Simulation summary

Task: estimate the DFT (r2SCAN) result for a Zn atom (neighbours O at 2.01, 2.06 and 2.11 Å; nearest metal Zn at 2.92 Å; 2.1 Å from the defect) with the most spin in its sphere at an O vacancy (charge +1; the missing O was bonded to 4 Zn; nearest metals Zn at 1.8 Å, Zn at 2.1 Å, Zn at 2.3 Å, Zn at 2.5 Å and Zn at 3.4 Å) in amorphous Ga-Zn oxide (Ga:Zn = 1:5) (remark: not checked against measurements; a learned potential made the glass; the isotropic part lacks core polarization; this form is never the stable one in HSE06).
Answer: isotropic ⁶⁷Zn hyperfine coupling 298 MHz, principal ⁶⁷Zn hyperfine value (smallest in size) 289 MHz, principal ⁶⁷Zn hyperfine value (middle in size) 293 MHz and principal ⁶⁷Zn hyperfine value (largest in size) 312 MHz